{"compound": "KGaBiH", "space_group": "P3m1", "method": "r²SCAN+rVV10", "computed band-gap energy [eV]": 0.21}
{"compound": "monoclinic LaY3O6", "space_group": "C2, no. 5", "method": "r2SCAN", "elastic stiffness constant C11 [GPa]": 217, "elastic stiffness constant C12 [GPa]": 106, "elastic stiffness constant C13 [GPa]": 91.0, "elastic stiffness constant C22 [GPa]": 203, "elastic stiffness constant C23 [GPa]": 107, "elastic stiffness constant C33 [GPa]": 218}
{"compound": "InHfF6", "space_group": "Fm-3m", "method": "r²SCAN shifted to the HSE06 gap", "linear absorption coefficient (direct transitions, 589 nm) [per μm]": 0.00}
{"compound": "orthorhombic CaCuIn3", "space_group": "Pnma, no. 62", "method": "r2SCAN", "shortest Cu–In bond length [Å]": 2.63, "shortest Ca–Cu bond length [Å]": 3.26}
{"compound": "monoclinic KRhF4", "space_group": "P2_1/c, no. 14", "method": "r²SCAN shifted to the HSE06 gap", "optical absorption edge at 1 μm⁻¹ (direct transitions only) [eV]": 3.23, "computed E_onset − Eg [eV]": 0.08, "optical absorption edge at 10 μm⁻¹ (direct transitions only) [eV]": 3.83, "linear absorption coefficient (direct transitions, 589 nm) [per μm]": 0.00, "ideal solar cell efficiency for a 0.5 μm thick absorber with direct absorption only [%]": 2.6}
{"compound": "CuTaO3", "space_group": "Pnma", "method": "r2SCAN", "B0 [GPa]": 197}
{"compound": "orthorhombic LaNpN2Te", "space_group": "Cmcm, no. 63", "method": "r2SCAN", "electron effective mass along [001] [m0]": 1.1, "effective mass of electrons along the crystallographic a axis [m0]": 4.1, "electron effective mass along the b axis [m0]": 23}
{"compound": "tetragonal C10H6Cl6N2Zn", "space_group": "P-4b2, no. 117", "method": "r²SCAN+rVV10", "ratio of bulk to shear moduli (K/G)": 2.23, "P-wave velocity VP [km s⁻¹]": 3.59, "S-wave velocity VS [km s⁻¹]": 1.90, "average sound speed v_avg [km s⁻¹]": 2.13, "ΘD [K]": 266, "minimum phonon thermal conductivity [W/mK]": 0.73}
{"compound": "monoclinic Co2Rh4Pt3", "space_group": "C2/m, no. 12", "method": "r2SCAN", "DOS(EF) (with SOC) [per eV per atom]": 1.02, "binding energy per atom relative to free atoms (SOC included) [eV per atom]": 5.12}
{"compound": "monoclinic Tl2Tm2PaSe6", "space_group": "C2/m, no. 12", "method": "r²SCAN+rVV10", "Pa-site m_spin magnitude (incl. SOC, excl. 4f moments) [μ_B]": 0.93, "net spin magnetic moment with spin-orbit coupling, excluding 4f moments [μB per formula unit]": 0.95}
{"compound": "N2H3I3", "space_group": "P21/m", "method": "r²SCAN+rVV10 shifted to the HSE06 gap", "n at 589 nm along the indicatrix axis 37° from the crystallographic c axis": 2.59, "refractive index nb at 589 nm": 2.96, "refractive index at 589 nm in a direction 29° from the a axis": 3.04}
{"compound": "tetragonal CuPSe3", "space_group": "P4_2/mnm, no. 136", "method": "r2SCAN", "shear modulus μ [GPa]": 12.1, "elastic modulus (E) [GPa]": 31.2, "Poisson's ratio": 0.29, "density ρ [g/cc]": 4.47, "hydrostatic bulk modulus [GPa]": 22.4, "AU": 0.87}
{"compound": "rhombohedral Sc2Rh4GaSn", "space_group": "R-3m, no. 166", "method": "r2SCAN", "colour parameter L*": 71, "CIELAB a*": 8, "b* value": 0.00, "chroma (C*ab)": 8}
{"compound": "monoclinic Sr6PN2F3", "space_group": "C2/m, no. 12", "method": "r²SCAN + SOC", "valence-band spin splitting Δv [meV]": 0.00, "spin-splitting parameter α of the valence band [eV Å]": 0.00, "spin-splitting energy ΔE (CB) [meV]": 0.00, "linear spin-splitting coefficient of the conduction band [eV Å]": 0.00}
{"compound": "monoclinic Rb3UPu2S6", "space_group": "C2/m, no. 12", "method": "HSE06", "computed minimum direct band gap [eV]": 0.77}
{"compound": "tetragonal FeAl3Si2", "space_group": "I4cm, no. 108", "method": "r2SCAN", "Fe 3d partial density of states at the Fermi level per eV per Fe atom": 0.34, "Al 3p partial density of states at the Fermi level per eV per Al atom": 0.12, "Si 3p partial density of states at the Fermi level per eV per Si atom": 0.058}
{"compound": "monoclinic AgNpBr6", "space_group": "C2/m, no. 12", "system": "237Np nuclear gamma resonance (NGR) spectrum", "method": "r²SCAN+rVV10", "Np isomer shift relative to NpAl2 [mm/s]": -5}
{"compound": "tetragonal TaPd9In2", "space_group": "P4/mmm, no. 123", "method": "r2SCAN", "free-carrier plasma frequency [eV]": 3.16, "r.m.s. Fermi speed [×10⁵ m/s]": 5.00, "figure of merit ρ0λ [×10⁻¹⁶ Ω m²]": 27.1, "ħω_p,min [eV]": 2.32, "maximum plasma frequency [eV]": 3.50, "ρλ product along the best axis [×10⁻¹⁶ Ω m²]": 22.6}
{"compound": "Na3BaSr2As2P", "space_group": "Amm2", "method": "r²SCAN+rVV10 shifted to the HSE06 gap", "refractive index in the long-wavelength limit": 2.73, "ε_inf": 7.44, "index of refraction at 589 nm": 3.37, "long-wavelength Δn": 0.009, "Δn(589 nm)": 0.134, "optical absorption edge at 1 μm⁻¹ (direct transitions only) [eV]": 1.80}
{"compound": "SrFeF5", "space_group": "C2/c", "method": "r²SCAN+U", "electron density-of-states effective mass [m0]": 40, "conduction band effective density of states Nc at 300 K [cm⁻³]": 6.4e+21, "ΔE to next CB (same spin) [eV]": 0.13, "hole mass [m0]": 8.6, "hole density-of-states effective mass [m0]": 16, "Nv at 300 K [cm⁻³]": 1.6e+21}
{"compound": "triclinic C14H15NO", "space_group": "P-1, no. 2", "method": "r²SCAN + SOC", "valence-band spin splitting Δv [meV]": 0.00, "spin-splitting parameter α of the valence band [eV Å]": 0.00, "spin-splitting energy ΔE (CB) [meV]": 0.00, "linear spin-splitting coefficient of the conduction band [eV Å]": 0.00}
{"compound": "Na3Tl3CrBr8", "space_group": "C2/m", "method": "r²SCAN+U+rVV10", "centroid of the occupied Br 4p PDOS (E_VBM = 0) [eV]": -2.77}
{"compound": "monoclinic K2Zn2MnTe4", "space_group": "C2/m, no. 12", "method": "r²SCAN+rVV10", "shortest Zn–Te bond length [Å]": 2.59, "shortest Mn–Te bond length [Å]": 2.89, "shortest K–Te bond length [Å]": 3.57}
{"compound": "Tl6Si2O7", "space_group": "P-3", "method": "r2SCAN", "band gap pressure coefficient [meV/GPa]": -264, "computed band gap volume deformation potential [eV]": 5.40, "computed dE_g^dir/d ln V [eV]": 5.67, "hydrostatic bulk modulus [GPa]": 20.4}